DFT results

With hybrid DFT (HSE06), we obtain for As2GaNi7(100) [I4/mmm] (film thickness 3.6 Å) (remark: doubtful: the cells may differ in a second way, such as a distortion that only some of them made, so their differences needn't come from the stated change) an electron work function of 4.64 eV. Calculations on Ti2FePtSb2 [I-42d] with DFT (LDA) (remark: doubtful) yield an effective mass of electrons of 0.64 m0. Calculations on AlCoIrMg(110) [F-43m] (film thickness 4.2 Å) with DFT (PBEsol) yield a specific surface energy of 1.79 J/m^2. With hybrid DFT (HSE06), we obtain for Au3MgPd3(0001) [P63/m] (film thickness 9.3 Å) (remark: doubtful) an electron work function of 4.88 eV. Calculations on Au3Ca2Sr [P4/mmm] with hybrid DFT (HSE06) (remark: doubtful: it includes the strain energy of another functional's geometry) yield an E_form of -0.68 eV per atom. With hybrid DFT (HSE06), we obtain for Cu2SbTe3 [Cc] (remark: doubtful: it includes the strain energy of another functional's geometry) an E_form of -0.07 eV per atom. Calculations on V substituting for Ti in CaTiF6 [R-3] (1 in 4) with hybrid DFT (HSE06) (remark: doubtful) yield a theoretical largest energy gap near the Fermi level of 3.478 eV and a net spin magnetization integrated over the cell of 1 μB. With DFT (r2SCAN), we obtain for InMgZn [P-6m2] a N(E) within ~0.2 eV of EF of 0.330 states/eV per atom and an average Fermi velocity of 12.52 10⁵ m/s. With HISS, we obtain for Ba2Cd(110) [I4/mmm] (film thickness 8.9 Å) a N(E) within ~0.2 eV of EF of 0.982 states/eV per atom. With DFT (r2SCAN), we obtain for a Ce-on-Ti substitution in STi [P63/mmc] (sublattice concentration 1/18) a N(E) within ~0.4 eV of EF of 0.805 states/eV per atom. With HSE12s, we obtain for W2S3Te [C2/m] a theoretical lowest direct bandgap of 1.713 eV. With DFT (PBEsol), we obtain for Cu substituting for Pb in LiPbBr3 [P21/m] (1 in 6) (remark: doubtful: it relaxed to a cell whose proportions differ from the given one's by over 8%) a theoretical largest energy gap near the Fermi level of 2.304 eV and a theoretical energy gap between occupied and unoccupied states of 0.524 eV. With DFT (r2SCAN), we obtain for a Mg-on-Ca substitution in ordered Sr0.5Ca0.5Si2 [I-4m2] (sublattice concentration 1/5) a N(E) within ~0.4 eV of EF of 0.278 states/eV per atom. Calculations on Au3Al2 [Pnma] with DFT (PBEsol) yield a N(E) within ~0.4 eV of EF of 0.225 states/eV per atom. With hybrid DFT (HSE06), we obtain for a neutral S interstitial in Zn6S5Se [Pm] (24-atom cell) a theoretical largest energy gap near the Fermi level of 2.421 eV and a theoretical energy gap between occupied and unoccupied states of 2.421 eV. Calculations on F6OSn4(010) [P212121] (film thickness 10.7 Å) with hybrid DFT (HSE06) yield a CBM depth below vacuum of 1.98 eV.